Computed values

[r2SCAN on HSE06 geometries] alpha-Al2O3 in R-3c, C on O's site next to Si on Al's site, charge 0, spin 1/2, about C1 symmetry, nucleus: Al with 5 O at 1.88 to 2.02 Å and 1 C at 1.92 Å, 1.92 Å from the atom with the most spin (remark: the isotropic part lacks core polarization): ²⁷Al isotropic hyperfine coupling constant = -23.1 MHz, b(²⁷Al) = (A∥ − A_iso)/2 = 2.58 MHz
[HSE06] aluminium nitride (AlN), Co-on-Al substitution, charge -2, spin 1, about C1 symmetry, nucleus: Al with 4 N at 1.81 to 1.92 Å, 3.15 Å from the atom with the most spin (remark: the isotropic part lacks core polarization): ²⁷Al isotropic hyperfine coupling constant = 3.57 MHz, b(²⁷Al) = (A∥ − A_iso)/2 = 0.65 MHz